compound  symmetry  method  remark  result
rhombohedral NaPSe2  R3m, No. 160  PBEsol  doubtful  lowest optical phonon at the zone centre (negative if imaginary) 102.2 cm⁻¹
Ga6AlP5As2  R3m  r2SCAN  -  lowest optical phonon at the zone centre (negative if imaginary) 43.72 cm⁻¹; mean lattice thermal conductivity at 300 K 40.42 W/(m K); lattice thermal conductivity across the c axis at 300 K 45.70 W/(m K); lattice thermal conductivity along the c axis at 300 K 29.85 W/(m K); mean lattice thermal conductivity at 300 K with a single isotope of each element 41.85 W/(m K)